1. CsRbAu2O2 in No. 71: DFT (PBEsol) low-frequency dielectric constant 7.7
2. La5Lu3Si8O28 in No. 1: DFT (PBEsol) low-frequency dielectric constant 12.7
3. K2TlVSe4 in No. 121: DFT (PBEsol) (remark: doubtful) low-frequency dielectric constant 14.5
4. In2Se5 in No. 87: DFT (PBEsol) low-frequency dielectric constant 22.1
5. LuSc3C2F4 in No. 8: DFT (PBEsol) (remark: doubtful) low-frequency dielectric constant 26.6
6. SrCa2N2 in No. 164: DFT (PBEsol) low-frequency dielectric constant 27.6
7. ScIn2Ga2N5 in No. 8: DFT (PBEsol) (remark: doubtful) low-frequency dielectric constant 12.4
8. Ga2SiO5 in No. 63: DFT (PBEsol) low-frequency dielectric constant 26.1
9. YScTi2O7 in No. 5: DFT (PBEsol) low-frequency dielectric constant 15.7
10. NaAg3ZrSe3S in No. 160: DFT (PBEsol) low-frequency dielectric constant 7.6
11. Al2AsSb in No. 122: GAM (remark: doubtful) low-frequency dielectric constant 12.8
12. BeZn3Se3S in No. 160: DFT (PBEsol) low-frequency dielectric constant 9.5
13. Sr4Sb2O in No. 107: DFT (PBEsol) (remark: doubtful) low-frequency dielectric constant 26.1
14. KNaSr2Br6 in No. 146: DFT (PBEsol) low-frequency dielectric constant 6.1
15. Zn3CdTa2N6 in No. 5: DFT (PBEsol) low-frequency dielectric constant 24.2
16. K2TeI4 in No. 139: DFT (PBEsol) low-frequency dielectric constant 8.7